Simulation summary

1. In4AlAs4Sb (space group I-4m2), Ga dopant on an Al site, site fraction 1/5: r2SCAN cell parameter a 4.315 angstrom, unit-cell parameter c 30.59 angstrom, average bond length at the dopant site (4 nearest neighbors) 2.521 angstrom, atomic volume change ΔΩ/Ω_0 0.044 %
2. SnSi4C2Ge3 (space group Imm2): r2SCAN cell parameter a 3.530 angstrom, cell parameter along the b axis 18.51 angstrom, unit-cell parameter c 5.295 angstrom, crystallographic density D_x 4.541 g/cm^3, average nearest-neighbor distance 2.093 angstrom, min. internuclear distance 1.899 angstrom
3. MgZn3O4 (space group Pmc21), N substituting for O (site 1 of 4), 12.5% N: r2SCAN cell parameter a 3.226 angstrom, cell parameter along the b axis 11.37 angstrom, unit-cell parameter c 5.201 angstrom, average bond length at the dopant site (4 nearest neighbors) 2.000 angstrom, atomic volume change ΔΩ/Ω_0 0.927 %
4. Hf3Ta2NbC6 (space group P3m1), Sc dopant on a Hf site (site 2 of 3), site fraction 1/9: r2SCAN cell parameter a 3.216 angstrom, unit-cell parameter c 15.77 angstrom, average bond length at the dopant site (6 nearest neighbors) 2.317 angstrom, atomic volume change ΔΩ/Ω_0 -0.043 %